Benchmark for Th7Ru3 (P63mc)

Formation energy
- calculated, DFT-LDA: -0.36 eV/atom
- calculated, r²SCAN: -0.42 eV/atom
- measured: -505.4 kJ/mol, or -0.5238 eV/atom (formation enthalpy, hexagonal, 298 K)